Task: estimate the PBEsol result for a neutral vacant Si site (site 4 of 9) in Sn7Si9 (No. 8) (cell size N_atoms = 48) (remark: doubtful: a label or description may not fit the structure that was computed).
Answer: total magnetic moment per cell 0.381 μ_B and largest atomic spin magnetic moment 0.048 μ_B